DFT results

## borophosphosilicate glass with three B and two P to 14 Si (modelled as Si28B6P4O75), reaction P=O + H2 → P(H)-OH of one molecule with one P=O bond, at one 1.45 Å bond picked as typical, with the attacked P bonded to O at 1.45, O at 1.57, O at 1.57 and O at 1.58 Å, and the double bond's O to 1 P
r²SCAN+rVV10 results
remark: this method missed its lab check on reaction energies; the glass is a bond-switching model
Gibbs free energy of reaction at 25 °C with each gas at 1 bar: 1.30 eV
Gibbs free energy of reaction at 400 °C with each gas at 1 bar: 1.81 eV
Gibbs free energy of reaction at 900 °C with each gas at 1 bar: 2.49 eV

## pristine Mo(110) slab, band of the antisymmetric C-H stretch of CH3 bonded to Mo and Si (2 modes per cell) at the reacting site after the step SiMe3(NMe2) → SiMe3* + NMe2*, 1.1 nm² cell
r²SCAN+rVV10 results
remark: such values missed their lab check in r2SCAN+rVV10; the product may have lower forms
intensity-weighted band centre (harmonic): 3096 cm⁻¹
anharmonic wavenumber ν̃_anh (Morse approximation): 2965 cm⁻¹
harmonic vibrational frequency upon H-to-D isotopic substitution: 2294 cm⁻¹

## a single Ta adatom on Ru(0001) under 3% of biaxial compression
RPBE results
remark: the same calculation in r2SCAN+rVV10 missed its lab check on metal adatoms
adatom adsorption energy E_ads (gas-phase atom as zero, negative if bound): -6.984 eV

## fluorinated bixbyite In2O3(111), with 3.4 F per nm², ligand transfer F* + Al(C2H5)3 → C2H5* + AlF(C2H5)2, which hands C2H5 to a top In atom (originally bonded to 3 O and 3 F), 1.78 nm² cell
rev-vdW-DF2//r²SCAN+rVV10 results
remark: r2SCAN+rVV10 missed its lab check on barriers; a higher saddle may lie on the way; a lower path may exist; the barrier may be largely the molecule's release from another site; the reagent may bind far more strongly at the surface's O
Ea from the adsorbed state: 1.12 eV
overall activation energy with desorption included, taken as the largest climb from any state to a later one: 2.04 eV